Formula  Space group  Case  experiment  Theory  Remark  Result
Pb3Te2Br2  C2/m  -  -  r²SCAN  -  formation energy per atom -0.78 eV/atom
C10H6S2  P-1  at p = 0.5 GPa  -  HSE06+D3  -  calculated lowest direct band-gap energy E_dir 3.298 eV
BaNiO2  Cmcm  +0.8% isotropic strain within the (100) plane  -  rigid-ion Morse (force field)  doubtful: it relaxed to a cell whose proportions differ from the given one's by over 8%  E(ε) − E(0) 0.854 meV atom⁻¹; average in-plane stress (tensile positive) 0.974 GPa
Ga6AlP6As  R3m  -  -  HSE06  -  a-axis length 3.881 Å; lattice constant c 66.56 Å; mass density 4.051 g/cm^3; average nearest-neighbor distance 2.369 Å; shortest P–neighbor distance in the first coordination shell 2.361 Å; longest P–X distance (X = first-shell neighbor) 2.373 Å
PbHg2ZnTe4  I-4  -  -  vdW-DF-C09  -  average electron effective mass 0.22 m_0
Sc2MnRh3  P-3m1  -  -  r²SCAN  -  a-axis length 4.471 Å; lattice constant c 5.450 Å; mass density 7.984 g/cm^3; average nearest-neighbor distance 2.687 Å
Zr3Ir2PdAl3  P-62m  -  -  PET-OMat-S (machine-learned potential)  -  minimum optical phonon frequency ω_min at the Γ point (imaginary modes negative) 106.8 cm-1
U2NiZnSn2  P-6m2  +2% isotropic strain within the (0001) plane  -  HSE06  doubtful: the result may have an error that comes from the set-up or the analysis  maximum local spin moment 2.396 Bohr magnetons
HfZrCoSi2  I-4m2  -  -  PBEsol  -  B_0 149 GPa
Mg2Si  Fm-3m  +2.4% uniaxial strain along [111]  unstrained Mg2Si (Fm-3m): smallest direct gap = 2.17 eV  HSE06@PBE  -  calculated lowest direct band-gap energy E_dir 2.300 eV
K2Li4Ac2BiSb3  Cm  keeping the Rb2Li4Ac2BiSb3 lattice  -  PBEsol  -  calculated lowest direct band-gap energy E_dir 0.633 eV
Au4Ge  P4/nbm  -  -  r²SCAN  doubtful: two programs disagree under PBEsol  index of refraction at 193 nm 1.317
MgV2O4  Cmcm  -  -  PBEsol+DMFT  -  largest long-lived d-shell local moment in the paramagnetic state 1.754 Bohr magnetons; largest instantaneous d-shell magnetic moment 2.087 Bohr magnetons; mass enhancement m*/m 6.007
ordered Mg0.2Hg0.4Zn0.4Te  C2221  -  -  HSE06  -  formation energy per atom -0.55 eV/atom
Ta8Si  I4/mmm  -  -  AM05  -  electronic density of states near the Fermi level (within about 0.2 eV) 0.874 states/eV per atom
K2BrI  P4/mmm  -  -  r²SCAN  -  average electron effective mass 0.37 m_0